Computed values

| crystal | space group | method | nearest-neighbour bond length d(U–N) [Å] | nearest-neighbour bond length d(Y–N) [Å] | nearest-neighbour bond length d(Pu–N) [Å] |
|---|---|---|---|---|---|
| YUPu2N4 | No. 10 | DFT-r2SCAN | 2.29 | 2.42 | 2.51 |